DFT results

When Mg4ZnS5 (R3m) (constrained to the Mg4ZnSe5 lattice) is calculated with PET-OMAD-S (machine-learned potential), the elastic modulus C44 is 17.21 GPa, the polycrystalline Poisson's ratio ν (Hill average) is 0.241, the longitudinal sound velocity v_l (polycrystalline) is 5.264 km/s, the transverse acoustic velocity v_T in polycrystalline form is 3.076 km/s and the Debye temperature from elastic constants is 345.8 K.
When Ca2MnBr6 (R-3) is calculated with BEEF-vdW, the elastic modulus C44 is 2.96 GPa, the largest atomic spin magnetic moment is 4.480 μB and the polycrystalline Poisson's ratio ν (Hill average) is 0.285.
We ran vdW-DF-cx on Co3Sb (Pm-3m) and found that its elastic modulus C44 is 141.6 GPa, its polycrystalline Poisson's ratio ν (Hill average) is 0.271, its longitudinal sound velocity v_l (polycrystalline) is 6.042 km/s, its transverse acoustic velocity v_T in polycrystalline form is 3.388 km/s and its Debye temperature from elastic constants is 484.8 K.
When Ac2SH4 (R-3m) is calculated with SevenNet-0 (machine-learned potential), the elastic modulus C44 is 16.91 GPa, the polycrystalline Poisson's ratio ν (Hill average) is 0.386, the longitudinal sound velocity v_l (polycrystalline) is 3.745 km/s, the transverse acoustic velocity v_T in polycrystalline form is 1.614 km/s and the Debye temperature from elastic constants is 211.6 K.
When MgZn3Se2Te2 (P3m1) is calculated with PET-OMat-S (machine-learned potential), the elastic modulus C44 is 11.07 GPa, the polycrystalline Poisson's ratio ν (Hill average) is 0.338, the longitudinal sound velocity v_l (polycrystalline) is 3.696 km/s, the transverse acoustic velocity v_T in polycrystalline form is 1.828 km/s and the Debye temperature from elastic constants is 202.0 K.
When MgBi2O6 (P-31m) is calculated with MACE-MPA-0 (machine-learned potential), the elastic modulus C44 is 37.52 GPa, the polycrystalline Poisson's ratio ν (Hill average) is 0.327, the longitudinal sound velocity v_l (polycrystalline) is 4.556 km/s, the transverse acoustic velocity v_T in polycrystalline form is 2.311 km/s and the Debye temperature from elastic constants is 323.0 K.
We ran PET-OMAD-S (machine-learned potential) on NbPtGa (P-62m) and found that its elastic modulus C44 is 91.25 GPa, its polycrystalline Poisson's ratio ν (Hill average) is 0.366, its longitudinal sound velocity v_l (polycrystalline) is 4.565 km/s, its transverse acoustic velocity v_T in polycrystalline form is 2.098 km/s and its Debye temperature from elastic constants is 281.5 K.
When MgLa2NbO6 (R-3) is calculated with PET-OMat-S (machine-learned potential), the elastic modulus C44 is 54.89 GPa, the polycrystalline Poisson's ratio ν (Hill average) is 0.307, the longitudinal sound velocity v_l (polycrystalline) is 6.110 km/s, the transverse acoustic velocity v_T in polycrystalline form is 3.223 km/s and the Debye temperature from elastic constants is 455.8 K.
When TiFeIr6 (P-6m2) is calculated with SevenNet-0 (machine-learned potential) (remark: not the ground state), the elastic modulus C44 is 54.96 GPa, the polycrystalline Poisson's ratio ν (Hill average) is 0.398, the longitudinal sound velocity v_l (polycrystalline) is 4.573 km/s, the transverse acoustic velocity v_T in polycrystalline form is 1.882 km/s and the Debye temperature from elastic constants is 262.2 K.
We ran MACE-MPA-0 (machine-learned potential) on GaAl2C (P63/mmc) and found that its elastic modulus C44 is 14.60 GPa and its polycrystalline Poisson's ratio ν (Hill average) is 0.310.
We ran PET-OMat-S (machine-learned potential) on Cd3Mg3S2Te4 (P3m1) and found that its elastic modulus C44 is 11.13 GPa, its polycrystalline Poisson's ratio ν (Hill average) is 0.348, its longitudinal sound velocity v_l (polycrystalline) is 3.607 km/s, its transverse acoustic velocity v_T in polycrystalline form is 1.742 km/s and its Debye temperature from elastic constants is 184.5 K.
When LaSeH (P-6m2) is calculated with MACE-MPA-0+D3(BJ) (machine-learned potential), the elastic modulus C44 is 58.10 GPa, the polycrystalline Poisson's ratio ν (Hill average) is 0.228, the longitudinal sound velocity v_l (polycrystalline) is 4.944 km/s, the transverse acoustic velocity v_T in polycrystalline form is 2.937 km/s and the Debye temperature from elastic constants is 362.2 K.
When V3Co2Pt (P4/mmm) is calculated with MACE-MPA-0 (machine-learned potential), the elastic modulus C44 is 94.69 GPa, the polycrystalline Poisson's ratio ν (Hill average) is 0.319, the longitudinal sound velocity v_l (polycrystalline) is 5.515 km/s, the transverse acoustic velocity v_T in polycrystalline form is 2.844 km/s and the Debye temperature from elastic constants is 406.2 K.
We ran PBEsol on CoAgAl2 (Fm-3m) and found that its elastic modulus C44 is 81.57 GPa, its polycrystalline Poisson's ratio ν (Hill average) is 0.357, its longitudinal sound velocity v_l (polycrystalline) is 5.574 km/s, its transverse acoustic velocity v_T in polycrystalline form is 2.630 km/s and its Debye temperature from elastic constants is 370.0 K.
When In6Al2Sb3As5 (R3m) is calculated with PET-OMat-S (machine-learned potential), the elastic modulus C44 is 21.69 GPa, the polycrystalline Poisson's ratio ν (Hill average) is 0.279, the empirically predicted hardness H_V is 3.601 GPa, the longitudinal sound velocity v_l (polycrystalline) is 3.931 km/s, the transverse acoustic velocity v_T in polycrystalline form is 2.176 km/s and the Debye temperature from elastic constants is 230.9 K.
When Cs3NbO4 (I-42m) is calculated with SevenNet-l3i5 (machine-learned potential), the elastic modulus C44 is 7.13 GPa, the polycrystalline Poisson's ratio ν (Hill average) is 0.387, the longitudinal sound velocity v_l (polycrystalline) is 3.073 km/s, the transverse acoustic velocity v_T in polycrystalline form is 1.319 km/s and the Debye temperature from elastic constants is 145.7 K.
When Rh4Cu2In2BC (I4/mmm) is calculated with PET-OMat-S (machine-learned potential), the elastic modulus C44 is 21.52 GPa, the polycrystalline Poisson's ratio ν (Hill average) is 0.364, the longitudinal sound velocity v_l (polycrystalline) is 5.022 km/s, the transverse acoustic velocity v_T in polycrystalline form is 2.320 km/s and the Debye temperature from elastic constants is 325.3 K.
When Ta8Co (I4/mmm) is calculated with EAM (force field), the elastic modulus C44 is 85.66 GPa, the polycrystalline Poisson's ratio ν (Hill average) is 0.353, the longitudinal sound velocity v_l (polycrystalline) is 3.950 km/s, the transverse acoustic velocity v_T in polycrystalline form is 1.881 km/s and the Debye temperature from elastic constants is 243.6 K.
When Ti5Ga2C3 (R-3m) is calculated with MACE-MPA-0 (machine-learned potential), the elastic modulus C44 is 108.5 GPa, the polycrystalline Poisson's ratio ν (Hill average) is 0.221, the longitudinal sound velocity v_l (polycrystalline) is 7.532 km/s, the transverse acoustic velocity v_T in polycrystalline form is 4.510 km/s and the Debye temperature from elastic constants is 632.0 K.
We ran SevenNet-0 (machine-learned potential) on Rb5CuO2Te (P4/mmm) (constrained to the Cs5CuO2Te lattice) and found that its elastic modulus C44 is 6.45 GPa, its polycrystalline Poisson's ratio ν (Hill average) is 0.242, its longitudinal sound velocity v_l (polycrystalline) is 2.405 km/s, its transverse acoustic velocity v_T in polycrystalline form is 1.403 km/s and its Debye temperature from elastic constants is 137.4 K.
Measurements on TaC (Fm-3m) find a C44 of 190 GPa (B1, single crystal, neutron data), a Poisson's ratio of 0.24 (298 K) and a Debye temperature of 616 K (calorimetric, per gram-atom of alloy, low-temperature heat capacity). When rock-salt TaC is calculated with r2SCAN, the elastic modulus C44 is 193.0 GPa, the polycrystalline Poisson's ratio ν (Hill average) is 0.223, the longitudinal sound velocity v_l (polycrystalline) is 6.711 km/s, the transverse acoustic velocity v_T in polycrystalline form is 4.006 km/s and the Debye temperature from elastic constants is 591.7 K.
We ran SevenNet-0 (machine-learned potential) on Cd5S4Te (I-4) and found that its elastic modulus C44 is 17.76 GPa, its polycrystalline Poisson's ratio ν (Hill average) is 0.376, its longitudinal sound velocity v_l (polycrystalline) is 3.560 km/s, its transverse acoustic velocity v_T in polycrystalline form is 1.589 km/s and its Debye temperature from elastic constants is 175.8 K.
When MnNi7 (P-6m2) is calculated with MACE-MPA-0 (machine-learned potential), the elastic modulus C44 is 65.40 GPa, the polycrystalline Poisson's ratio ν (Hill average) is 0.311, the longitudinal sound velocity v_l (polycrystalline) is 5.837 km/s, the transverse acoustic velocity v_T in polycrystalline form is 3.059 km/s and the Debye temperature from elastic constants is 456.3 K.
We ran PET-OMat-S (machine-learned potential) on Ni2CuSb (P4/mmm) and found that its elastic modulus C44 is 59.75 GPa, its polycrystalline Poisson's ratio ν (Hill average) is 0.356, its longitudinal sound velocity v_l (polycrystalline) is 4.711 km/s, its transverse acoustic velocity v_T in polycrystalline form is 2.227 km/s and its Debye temperature from elastic constants is 314.0 K.